Computed values

crystal; symmetry; system; theory; remark; result
Ti2FeCo; P4/mmm; -; LDA; doubtful: it includes the strain energy of another functional's geometry; energy of mixing from TiFe and TiCo in the Pm-3m structure 5.600 meV/atom
orthorhombic TiP2S6; Fdd2, No. 43; P_{S}[0] center (site 2 of 3), 36-atom supercell, referenced to the pure elements; PBEsol; -; defect formation energy 2.15 eV
Cr2In; I4/mmm; (110) surface, 4.3 Å film; r2SCAN; -; calculated band gap 0.00 eV
monoclinic Ag5CuSn2; Pm, No. 6; Au_{Ag} center (site 1 of 5), site fraction 1/20; PBE; -; density of states within about 0.4 eV of the Fermi level 0.264 states/eV per atom
trigonal Cu2GaAlO4; P-3m1, No. 164; Cd_{Cu} center, -3% (0001) epitaxial strain, dopant fraction 1/8; PBEsol; doubtful: the moment doesn't fit the electron count, so bands are partly filled on this k-mesh; "net spin moment of the cell 0.722 μB; largest spin moment on one atom 0.133 μB"
monoclinic MoSSe; Cm, No. 8; -; PET-OMat-S+D3(BJ) (machine-learned potential); -; volume 18.5 Å³ per atom
gallium(III) phosphide (GaP); -; Va_{P}[0] center, 32 atoms per supercell; MS2; doubtful; "net spin moment of the cell 0.333 μB; largest spin moment on one atom 0.021 μB"
orthorhombic CdZnO2(010) slab; Pmc21, No. 26; 12.1 Å thick film; HSE06@PBE; -; electron affinity 5.24 eV
orthorhombic Ga5P2Bi3; Imm2, No. 44; Si_{Ga} center (next to 4 Bi), 20% Si doping; r²SCAN+D3(BJ); -; density of states within about 0.4 eV of the Fermi level 0.263 states/eV per atom
trigonal Ge2SbAlTe5; P3m1, No. 156; I_{Te} center (next to 6 Ge), site fraction 1/20; rev-vdW-DF2; -; "lattice constant a 4.188 Å; lattice constant c 17.07 Å; mean distance from the doped site to its 6 nearest neighbours 3.116 Å; change in volume per atom 0.895 %"
cubic TiNbCo4; F-43m, No. 216; Ta_{Nb} center, site fraction 1/4; PBEsol; -; "density of states within about 0.4 eV of the Fermi level 1.436 states/eV per atom; spin polarisation near the Fermi level -7.42 %"
AgAl; P-6m2; (11-20) surface, 10.2 Å film; WC; -; density of states within about 0.2 eV of the Fermi level 0.283 states/eV per atom
tetragonal In2BP2As; I-4m2, No. 119; -; PBEsol; -; volume 20.8 Å³ per atom
cubic Mo6AlSi; Pm-3, No. 200; Mo_{Al}[0] center, 32-atom supercell, referenced to the pure elements; LDA; doubtful: it includes the strain energy of another functional's geometry; defect formation energy 1.99 eV
rock-salt TiN; Fm-3m; (001) surface, 8.5 Å film; PBE; -; "mean distance to the nearest neighbour 2.053 Å; distance between the film's outermost nuclei 6.465 Å; shortest distance between two atoms 1.981 Å"
B2NP; P3m1; (11-20) surface, 5.8 Å film; HSE06; -; electron affinity 4.15 eV